First-principles data

rev-vdW-DF2 predicts that a parallel bilayer of boron phosphide on MoS2 midway between AbA Bc and AbA Ca stacking (stacking sequence read from the bottom up, capital letters denote anions, lattice-matched by strain) (remark: not checked against measurements; sensitive to the choice of valence shells) has an energy relative to AbA Bc stacking of 26.96 meV per unit cell and a perpendicular distance between facing atomic planes of neighbouring layers of 3.435 Å.